formula & space group & case & functional & magnetic moment per atom [μB/atom] \\
\hline
NiPdPtCo(1 0 0) surface & I$\bar{4}$m2, tetragonal & film thickness 7.5 Å & BLYP & 0.86 \\
TlRuF$_{6}$(11$\bar{2}$0) surface & R$\bar{3}$m, rhombohedral & film thickness 3.8 Å & optPBE-vdW & 0.38 \\